Q: What does DFT (PBEsol) give for orthorhombic ZrTiSi2 (Pmn2_1)?
A: The ΔEf is -0.92 eV atom⁻¹.

Q: What does DFT (PBEsol) give for the (0001) surface of trigonal CaMg2Bi2 (P-3m1) (22.8 Å slab)?
A: The E_surf is 0.55 J/m2.